Computed values

| Compound | Space group | System | Functional | Result |
|---|---|---|---|---|
| Zr2TiNi4Sb4 | #121 | antimony-site lead (site 1 of 2), site fraction 1/12 | r²SCAN | cell length a 6.005 angstrom; unit-cell edge length c 11.99 angstrom; mean distance between the dopant and its 4 nearest neighbours 2.674 angstrom; atomic volume change ΔΩ/Ω0 0.625 % |
| anatase TiO2 | - | titanium-site platinum, site fraction 1/10 | r²SCAN | cell length a 3.805 angstrom; unit-cell edge length c 9.527 angstrom; mean distance between the dopant and its 6 nearest neighbours 1.990 angstrom; atomic volume change ΔΩ/Ω0 0.846 % |
| GeC | #187 | germanium-site silicon (3-fold site), site fraction 1/16 | r²SCAN | cell length a 3.209 angstrom; unit-cell edge length c 10.79 angstrom; mean distance between the dopant and its 3 nearest neighbours 1.904 angstrom; atomic volume change ΔΩ/Ω0 -0.769 % |
| Hf3RuCu2 | #123 | - | r²SCAN | cell length a 3.224 angstrom; unit-cell edge length c 9.639 angstrom; volumetric mass density 12.65 g/cm3; average nearest-neighbor distance ⟨dNN⟩ 2.782 angstrom; min. internuclear distance 2.777 angstrom |
| CaF2 | Pnma | Sr substituting for Ca, 1 in 8 | HSE06 | cell length a 6.011 angstrom; cell parameter along the b axis 3.641 angstrom; unit-cell edge length c 7.071 angstrom; mean distance between the dopant and its 7 nearest neighbours 2.461 angstrom; atomic volume change ΔΩ/Ω0 2.634 % |
| SnSi5C3Ge3 | #25 | carbon-site boron (site 1 of 3), site fraction 1/12 | r²SCAN | cell length a 3.533 angstrom; cell parameter along the b axis 3.563 angstrom; unit-cell edge length c 15.53 angstrom; mean distance between the dopant and its 4 nearest neighbours 2.146 angstrom; atomic volume change ΔΩ/Ω0 0.382 % |
| La3Fe5O12 | Ia-3d | Sr substituting for La, 1 in 12 | r²SCAN | cell length a 12.78 angstrom; mean distance between the dopant and its 8 nearest neighbours 2.579 angstrom; atomic volume change ΔΩ/Ω0 -0.229 % |
| Rb2H2SeO2Cl4 | #36 | oxygen-site nitrogen (3-fold site), site fraction 1/8 | r²SCAN | cell length a 10.40 angstrom; cell parameter along the b axis 9.946 angstrom; unit-cell edge length c 9.322 angstrom |
| Fe3Pt2Pd2Ni3 | #99 | nickel-site cobalt (next to 4 Fe, 4 Ni and 4 Pt), 6.67% Co doping | PBEsol | cell length a 2.648 angstrom; unit-cell edge length c 17.98 angstrom; mean distance between the dopant and its 12 nearest neighbours 2.582 angstrom; atomic volume change ΔΩ/Ω0 0.043 % |
| Fe6Co3Pt2Ni | #99 | cobalt-site iridium (14-fold site), 16.7% Ir doping | PBEsol | cell length a 2.672 angstrom; unit-cell edge length c 20.10 angstrom; mean distance between the dopant and its 14 nearest neighbours 2.670 angstrom; atomic volume change ΔΩ/Ω0 1.425 % |
| Rb2KRhF6 | #225 | potassium-site silver, site fraction 1/4 | HSE06 | cell length a 8.924 angstrom; mean distance between the dopant and its 6 nearest neighbours 2.468 angstrom; atomic volume change ΔΩ/Ω0 -1.573 % |
| KAg3CdC6N6 | #149 | - | HSE06 | cell length a 7.199 angstrom; unit-cell edge length c 8.211 angstrom |